Formula	System	Method	Remark	Hafnium-177 hyperfine interaction tensor eigenvalue closest to zero [MHz]	¹⁷⁷Hf HFC principal value Aii (second largest in magnitude) [MHz]	Largest-magnitude principal value of the ¹⁷⁷Hf hyperfine tensor [MHz]
monoclinic HfO2	pair made of Hf-site Al and Hf-site Nb, charge +1, spin 1/2, about C1 symmetry, nucleus: Hf with 7 O at 2.03 to 2.28 Å, 2.28 Å from the atom with the most spin	HSE06	a lower, rearranged state exists; the isotropic part lacks core polarization	-13.5	-14.3	-16.2